First-principles data

1. β-GaSe in #194, Fe<sub>Ga</sub>, 1 of 16 replaced: HSE12 calculated HOMO-LUMO energy gap ΔE<sub>HL</sub> 0.811 eV, net spin magnetic moment per cell 5 μB, maximum atom-resolved spin moment 3.809 μB
2. monoclinic InGa<sub>2</sub>P<sub>3</sub> in #6, Te<sub>P</sub> (site 6 of 6), 1 of 12 replaced: DFT (LDA) (remark: doubtful: it includes the strain energy of another functional's geometry) energy of substitution 1.16 eV
3. monoclinic Ta<sub>3</sub>W<sub>5</sub>C<sub>3</sub>N<sub>5</sub> in #6, neutral V<sub>N</sub> (site 3 of 5), 32-site supercell: DFT-r2SCAN mean outward relaxation of the nearest neighbours around the defect -0.063 Å, largest host-atom relaxation distance 0.126 Å
4. (110) tetragonal Mg<sub>3</sub>La<sub>4</sub>Sc surface in #123, 13.7 Å slab: DFT-HSE06 calculated band-gap energy 0.00 eV
5. (100) orthorhombic MnB surface in #63, 8.7 Å slab: DFT-HSE06 (remark: doubtful: it includes the strain energy of another functional's geometry) γ<sub>surf</sub> 2.63 J/m2
6. Ti5Ru4Ga in P4/mmm: DFT-PBEsol ΔH<sub>f</sub> -0.68 eV atom⁻¹
7. ordered GeS<sub>0.25</sub>Se<sub>0.75</sub>, B<sub>Ge</sub> (site 3 of 4) in a sheet, 1 of 16 replaced: DFT-PBEsol (remark: doubtful) calculated largest spacing between adjacent energy levels near the Fermi level 0.515 eV
8. tetragonal Fe<sub>5</sub>Pt<sub>2</sub>PdNi<sub>2</sub> in #99, Mo<sub>Fe</sub> (next to 4 Fe and 8 Ni), 20% Mo substitution: AM05 mean density of states in a window of roughly ±0.4 eV centred on E<sub>F</sub> 0.902 states/eV per atom, spin polarization near the Fermi level -36.48 %, net spin magnetic moment per cell 13.39 μB, maximum atom-resolved spin moment 2.955 μB